Computed values

| crystal | symmetry | method | mean atomic volume [Å3/atom] |
|---|---|---|---|
| TaVO4 | Cmmm | r²SCAN+U | 11 |
| K6ZnO4 | P63mc | r²SCAN | 18 |
| La3ScSe6 | Pnnm | r²SCAN+rVV10 | 26 |
| HfFe4Sn | F-43m | r²SCAN | 15 |
| Pt4Au | R-3m | r²SCAN | 16 |
| BiNpBr6 | C2/m | r²SCAN+rVV10 | 35 |
| NaPuBr4 | C2/m | r²SCAN+rVV10 | 33 |
| La3Al2MoO9 | P-3m1 | r²SCAN+U | 12 |